DFT results

compound  space group  system  theory  remark  result
CrIr<sub>5</sub>  P-62m  (10-10) facet, 8.1 Å thin film  PBEsol  -  average DOS within approximately ±0.2 eV of the Fermi level 1.404 states/eV per atom; spin polarization around the Fermi energy 5.63 %; largest atomic spin magnetic moment 0.779 μB
TlCuZrSe<sub>3</sub>  Cmcm  -  r²SCAN  -  calculated largest energy gap near the Fermi level 0.537 eV; calculated electronic gap between occupied and empty levels 0.537 eV
Hf<sub>6</sub>AuAs<sub>2</sub>  P-62m  (10-10) facet, 19.3 Å thin film  PBEsol  -  E<sub>vac</sub> − E<sub>F</sub> 4.0 eV
CaMg<sub>2</sub>Ir  Cmcm  (110) facet, 11.7 Å thin film  r²SCAN+SOC  doubtful: it includes the strain energy of another functional's geometry  E<sub>surf</sub> 1.1 J m⁻²